First-principles data

1. h-BN, missing nitrogen atom (VN), total spin moment of 0 μB in the +1 charge state and 1 μB in the 0 charge state: r2SCAN (remark: other motions may carry the capture; such barriers missed their lab check, and real ones can be far lower) Marcus barrier height for electron trapping at the defect with charge +1 0.61 eV
2. amorphous mixed oxide of indium, gallium and zinc in the atomic proportions 1:1:2, Zn atom (bonded to 4 O; 2.45 Å from the defect) at two interstitial H from a split H2 (charge 0; as one H on metal and a hydroxyl; the metals nearest to either H are Zn at 1.6 Å, Zn at 2.5 Å, In at 2.6 Å, In at 2.6 Å and In at 2.8 Å): r2SCAN (remark: such values missed their lab check; a learned potential made the glass) electric quadrupole interaction constant C_Q(⁶⁷Zn) 26.6 MHz, electric field gradient asymmetry parameter 0.75
3. molybdenite (MoS2) in P63/mmc, no. 194, pair made of carbon incorporated on the sulfur sublattice and a missing sulfur atom (CS–VS), 2H polytype, at the measured lattice, charge 0, C3v symmetry, local vibrational mode: the 2nd highest of 2: HSE06 harmonic wavenumber 536 cm⁻¹
4. amorphous indium gallium oxide with an atomic In:Ga ratio of 2:1, O atom (neighbours Ga at 1.83 Å (which has 4 O), Ga at 1.95 Å (5 O), In at 2.08 Å (6 O); 2.68 Å from the defect) at an O vacancy holding two H (charge 0; as two H on metals; the missing O was bonded to 1 In and 2 Ga; nearest metals Ga at 1.9 Å, Ga at 2.0 Å, In at 2.5 Å, In at 3.1 Å and In at 3.3 Å): HSE06 on r²SCAN geometries (remark: such values missed their lab check; a learned potential made the glass) ¹⁷O C_Q 5.74 MHz, electric field gradient asymmetry parameter 0.15